DFT results

r2SCAN+rVV10 run on PbCdI2Br2 (space group C2/m) finished: formation energy per atom = -0.86 eV per atom
DFT (r2SCAN) run on Cs3CoS3 (space group P63/m) finished: formation energy per atom = -1.05 eV per atom
r2SCAN+rVV10 run on B₄ThV (space group Cmmm) finished: formation energy per atom = -0.73 eV per atom
r2SCAN+rVV10 run on ClF₅V₂ (space group C2/m) finished: formation energy per atom = -2.98 eV per atom
DFT (PBE) run on CoNiO₂ (space group R3̄m) finished: formation energy per atom = -0.84 eV per atom
DFT (PBE) run on CPbSc₃ (space group Pm3̄m) finished: formation energy per atom = -0.69 eV per atom
DFT (r2SCAN) run on HfLuN₂ (space group R3̄m) finished: formation energy per atom = -2.03 eV per atom
DFT (r2SCAN) run on AcGeLiO₄ (space group I4̄) finished: formation energy per atom = -2.68 eV per atom
DFT (r2SCAN) run on Al₂C₂CrV₃ (space group P3m1), treated as non-magnetic finished: formation energy per atom = -0.46 eV per atom
DFT (PBE) run on PrRuSi (space group P4/nmm) finished: formation energy per atom = -0.75 eV per atom
DFT (r2SCAN) run on BaLu2HfO6 (space group R3) finished: formation energy per atom = -3.65 eV per atom
r2SCAN+rVV10 run on Rb2Te2 (space group P2/m) finished: formation energy per atom = -1.02 eV per atom